compound, case, theory, remark, result
Ni + Pd system (two neutral atoms in free space), "palladium projectile, nickel target at rest, energies in the laboratory system, classical scattering by the repulsive branch of the lowest state identified", scalar-relativistic r²SCAN, not checked against measurements, nuclear stopping cross section per target atom at a projectile energy of 281 eV 511 eV Å²; nuclear stopping cross section per target atom at a projectile energy of 844 eV 972 eV Å²; nuclear stopping cross section per target atom at a projectile energy of 2813 eV 1810 eV Å²; nuclear stopping cross section per target atom at a projectile energy of 8439 eV 2970 eV Å²
Te + Ba system (two neutral atoms in free space), "tellurium projectile, barium target at rest, energies in the laboratory system, classical scattering by the repulsive branch of the lowest state identified", scalar-relativistic r²SCAN, not checked against measurements, nuclear stopping cross section per target atom at a projectile energy of 193 eV 628 eV Å²; nuclear stopping cross section per target atom at a projectile energy of 579 eV 1150 eV Å²; nuclear stopping cross section per target atom at a projectile energy of 1929 eV 2100 eV Å²; nuclear stopping cross section per target atom at a projectile energy of 5788 eV 3310 eV Å²
H + La system (two neutral atoms in free space), "hydrogen projectile, lanthanum target at rest, energies in the laboratory system, classical scattering by the repulsive branch of the lowest state identified", scalar-relativistic r²SCAN, not checked against measurements, nuclear stopping cross section per target atom at a projectile energy of 101 eV 1.95 eV Å²; nuclear stopping cross section per target atom at a projectile energy of 302 eV 2.67 eV Å²; nuclear stopping cross section per target atom at a projectile energy of 1007 eV 3.22 eV Å²; nuclear stopping cross section per target atom at a projectile energy of 3022 eV 3.19 eV Å²
Lu + Hf system (two neutral atoms in free space), "hafnium projectile, lutetium target at rest, energies in the laboratory system, classical scattering by the repulsive branch of the lowest state identified", scalar-relativistic r²SCAN, not checked against measurements, nuclear stopping cross section per target atom at a projectile energy of 202 eV 508 eV Å²; nuclear stopping cross section per target atom at a projectile energy of 606 eV 1020 eV Å²; nuclear stopping cross section per target atom at a projectile energy of 2020 eV 2080 eV Å²; nuclear stopping cross section per target atom at a projectile energy of 6060 eV 3720 eV Å²